First-principles data

[DFT (PBEsol)] MoReS4, 2D sheet: unit-cell edge length a = 3.082 angstrom, unit cell dimension b = 5.460 angstrom, average distance from each atom to its closest neighbor = 2.377 angstrom, vertical distance between the top and bottom atoms = 3.291 angstrom